DFT results

Pt2PdSi (Cmcm) by r²SCAN -> field gradient's asymmetry (Si) 0.21
tetragonal GaZn2La5 (I4/mcm, #140) by r²SCAN -> field gradient's asymmetry (Ga) 0.00
LaPtCu2Ga2 (Cmmm) by r²SCAN -> field gradient's asymmetry (Cu) 0.25
monoclinic Ir3RuCo (C2/m, #12) by r²SCAN -> field gradient's asymmetry (Ru) 0.68
La2Pt4In3 (Cmce) by r²SCAN -> field gradient's asymmetry (La) 0.38
VNiPt (Pmmn) by r²SCAN -> field gradient's asymmetry (V) 0.10
rhombohedral Pt3Pd6Ca2Sr (R-3m, #166) by r²SCAN -> field gradient's asymmetry (Pd) 0.24
tetragonal Al2Ir2Fe2TaTi (P-4m2, #115) by r²SCAN -> field gradient's asymmetry (Ta) 0.42
tetragonal GaZn2PtRh4 (P4/mmm, #123) by r²SCAN -> field gradient's asymmetry (Rh) 0.05, field gradient Vzz (Pt) 0.28 ×10²¹ V/m², field gradient's asymmetry (Pt) 0.00
orthorhombic PtPdRuNb (Pmmm, #47) by r²SCAN -> field gradient's asymmetry (Nb) 0.18
monoclinic Au4Ca3Si2 (C2/m, #12) by r²SCAN -> field gradient's asymmetry (Si) 0.12
orthorhombic Au2LaCa (Amm2, #38) by r²SCAN -> field gradient's asymmetry (La) 0.57
orthorhombic PtNiCr (Imm2, #44) by r²SCAN -> field gradient's asymmetry (Cr) 0.29
tetragonal TlAuAg2Mg2Sc2 (P-4m2, #115) by r²SCAN -> field gradient's asymmetry (Mg) 0.05
tetragonal ZnIr3Hf4 (I4/mmm, #139) by r²SCAN -> field gradient's asymmetry (Hf) 0.05
monoclinic Au3AgY (P21/m, #11) by r²SCAN -> field gradient's asymmetry (Ag) 0.23